First-principles data

crystal, case, functional, remark, s-orbital spin population in the atom's PAW sphere [electrons], p-electron spin moment of the atom within its PAW sphere [electrons], d-projected spin population within the atomic PAW sphere [electrons]
InGaZnO4 with an amorphous structure, "In atom (neighbours O at 2.01, 2.05, 2.08, 2.30 and 2.34 Å; nearest metal Ga at 3.14 Å; 4.95 Å from the defect) at an O vacancy holding two H (charge +1; as two H on metals; the missing O was bonded to 1 Ga and 2 Zn; nearest metals Zn at 1.7 Å, Zn at 2.6 Å, Ga at 3.5 Å, Zn at 3.5 Å and Zn at 3.5 Å)", LAK on r²SCAN geometries, a learned potential made the glass; this form is never the stable one in HSE06, 0.001, 0.001, 0.000